First-principles data

At the PBEsol level, a neutral gold vacancy defect (VAu) (next to 3 P) in hexagonal Sr$_2$Au$_2$PAs (space group #187) (24-atom host supercell, chemical potentials taken from the elemental phases) shows a defect formation enthalpy ΔH$_f$ of 0.99 eV.

According to HSE06, As substituting for Bi (site 2 of 4) in K2Bi8Se13 (space group P-1) (1 in 16) has a computed maximum gap around the Fermi energy of 1.359 eV and a computed HOMO-LUMO gap of 1.359 eV. In experiments on undoped K2Bi8Se13 (β, P21/m), the band gap is 0.59 eV (298 K).

According to PBEsol, the (11$\bar{2}$0) face of trigonal CoNi$_4$Cu$_3$ (space group #156) (slab thickness = 3.7 Å) has a surface energy γ of 2.42 J m⁻².

According to PBEsol+D3, cubic Ga$_3$BN$_4$ (space group #215) has a mixing energy relative to GaN and BN in the F$\bar{4}$3m structure of 196.7 meV atom⁻¹.

According to HSE06, aluminum-site nickel (NiAl) in hexagonal titanium aluminum carbide 312 (Ti$_3$AlC$_2$) (space group #194) (1/8 substitution) has an energy of substitution of 1.68 eV.

According to SG4, tantalum-site titanium (TiTa) (site 1 of 2) in tetragonal Ta$_4$W$_5$Mo (space group #123) (1/16 substitution) has a density of states within about 0.4 eV of the Fermi energy of 0.641 states/eV per atom.

At the HSE06 level, the (100) face of tetragonal Sc$_2$Pd$_2$Sn (space group #127) (slab thickness = 11.2 Å) shows a density of states within about 0.2 eV of the Fermi energy of 0.393 states/eV per atom.

At the N12-SX level, the (010) face of monoclinic KRuO$_3$ (space group #14) (slab thickness = 8.2 Å) (remark: doubtful) shows an ionization potential of 5.35 eV.

At the v2-sregTM level, titanium-site tantalum (TaTi) in tetragonal Ti$_4$O$_5$ (space group #87) (6.25% Ta doping) shows a density of states within about 0.4 eV of the Fermi energy of 0.450 states/eV per atom.

At the r2SCAN level, Zn substituting for Ga (13-fold site) in YRuCo2Ga4 (space group R-3m) (1 in 16) shows a unit-cell parameter a of 4.053 Å, a lattice parameter c of 25.83 Å, a doped-site bond distance d$_{avg}$, averaged over the 13 nearest neighbours of 2.713 Å and a change in cell volume per atom of -0.063 %.

At the PBEsol level, the (100) face of tetragonal cadmium telluride (CdTe) (space group #136) (slab thickness = 11.9 Å) shows a surface energy γ of 0.17 J m⁻².

According to r2SCAN, tantalum-site niobium (NbTa) in tetragonal Ta$_2$MoMn (space group #123) (1/16 substitution) has a density of states within about 0.4 eV of the Fermi energy of 0.598 states/eV per atom.

At the HSE06 level, a (10-10) film of FeCo4Pt (about 10 Å thick, with Mn for the outermost Co) shows a net magnetization of 2.34 μB/atom.

At the BEEF-vdW level, a neutral copper vacancy defect (VCu) in rhombohedral Zr$_4$CuC$_2$N (space group #166) (supercell size: 32 atoms) shows a density of states within about 0.4 eV of the Fermi energy of 0.559 states/eV per atom.

At the r2SCAN+rVV10 level, the (100) face of orthorhombic RbLiBr$_2$ (space group #71) (slab thickness = 10.7 Å) shows a conduction band minimum below the vacuum level of 1.58 eV.

According to PBEsol, the (110) face of cubic TaV$_2$Ru (space group #216) (slab thickness = 8.6 Å) has a work function Φ of 4.71 eV.

According to optB88-vdW, the (11$\bar{2}$0) face of rhombohedral CaCu$_3$ (space group #166) (slab thickness = 4.1 Å) has a surface energy γ of 1.35 J m⁻².

According to PBEsol, a neutral sulfur vacancy defect (VS) (next to 1 Bi and 2 Sb) in a sheet of Bi$_2$Sb$_2$S$_3$Te$_3$ (supercell size: 20 atoms) (remark: doubtful) has a conduction band minimum below the vacuum level of 4.44 eV.

According to HSE03, the (10$\bar{1}$0) face of hexagonal Pd$_6$Ge$_2$As (space group #189) (slab thickness = 17.8 Å) has a work function Φ of 4.66 eV.

According to PBEsol, titanium-site iron (FeTi) (15-fold site) in orthorhombic Ti$_3$SnN (space group #63) (1/18 substitution) has a density of states within about 0.4 eV of the Fermi energy of 0.649 states/eV per atom, a spin polarization near the Fermi level of -4.35 %, a total magnetic moment per cell of 2.122 μB and a max. atomic spin moment m$_s$ of 1.806 μB.

At the r2SCAN level, Te substituting for Ta in ferroelectric LiTaO3 (space group R3c) (7.14% Te) shows a total magnetic moment per cell of 1 μB and a max. atomic spin moment m$_s$ of 0.166 μB.

According to HSE06, Na2SnGeF4Br2 (space group Pm) has an average distance d$_{avg}$ from Sn to the 4 nearest atoms of 2.340 Å and an average distance d$_{avg}$ from Ge to the 4 nearest atoms of 2.260 Å.

According to PBEsol, a neutral gadolinium vacancy defect (VGd) (site 1 of 2) in orthorhombic Gd$_3$InO$_6$ (space group #36) (40-atom host supercell, chemical potentials taken from the elemental phases) has a defect formation enthalpy ΔH$_f$ of 13.33 eV.

According to N12, zinc-site nickel (NiZn) in monoclinic La$_3$Pt$_4$Zn$_4$ (space group #12) (1/12 substitution) has a density of states within about 0.4 eV of the Fermi energy of 0.545 states/eV per atom.

At the SevenNet-l3i5 (machine-learned potential) level, tetragonal CoPt$_2$Ni (space group #123) shows a ΔH$_f$ of -0.09 eV atom⁻¹.

At the SevenNet-0 (machine-learned potential) level, phosphorus-site selenium (SeP) (site 2 of 2) in orthorhombic Ga$_4$NP$_3$ (space group #25) (1/12 substitution) shows an energy of substitution of -0.36 eV.

At the r2SCAN+D3(BJ)-ATM level, Au substituting for Hg in Rb6HgS4 (space group P63mc) (1 in 4) shows a total magnetic moment per cell of 1 μB and a max. atomic spin moment m$_s$ of 0.262 μB.

According to PBEsol+DMFT, a neutral gallium vacancy defect (VGa) in rhombohedral MnRuFeGa (space group #160) (supercell size: 32 atoms) has a maximum long-time d-shell magnetic moment in the paramagnetic phase of 2.822 μB and a largest unscreened (instantaneous) d-shell local moment of 3.158 μB.

At the r2SCAN+SOC level, hafnium-site antimony (SbHf) (4-fold site) in tetragonal Hf$_3$Ge$_2$ (space group #127) (1/18 substitution) (remark: doubtful: it includes the strain energy of another functional's geometry) shows an energy of substitution of 2.60 eV.

According to PBEsol, Mn substituting for Cu in Hf3Cu2Al7 (space group C2/m) (1 in 6) has an energy of substitution of 0.02 eV.

At the r2SCAN level, triclinic Cu$_4$Ge$_2$S$_2$TeSe$_3$ (space group #1) shows a V/N of 21.3 Å^3/atom.

According to PBEsol, a neutral Sc-on-Ti antisite in Ba3ScTi2O9 (space group P-3m1) (30-atom cell) (remark: doubtful) has a spin polarization near the Fermi level of -27.46 % and a total magnetic moment per cell of 2.478 μB.